r2SCAN+rVV10 predicts that an AgInSe$_{2}$(110) [I$\bar{4}$2d]/GaSb(110) [F$\bar{4}$3m] stack (remark: not checked against measurements) has a valence band discontinuity ΔE$_{v}$ (positive if higher in AgInSe$_{2}$) of -0.89 eV and a conduction band discontinuity ΔE$_{c}$ (positive if higher in AgInSe$_{2}$) of -0.85 eV.
r2SCAN+rVV10 gives Cmcm Sr2Ta2O7(010) on I-42d CuInSe2(110) an ideal work of separation (W$_{sep}$) of 0.67 J/m2, a shortest distance across the interface of 2.14 angstrom and an interfacial dipole shift of -1.35 eV.
r²SCAN gives Zr3Mo on amorphous HfSiO4 (remark: a learned potential made the glass) a Φ$_{m}$ of the separated electrode of 3.246 eV and an unrelaxed work of adhesion of 2.662 J/m2.
r2SCAN+rVV10 predicts that Nb(110) on LiTaO3(11−20) (lithium niobate structure) has a film–substrate separation of 1.19 angstrom.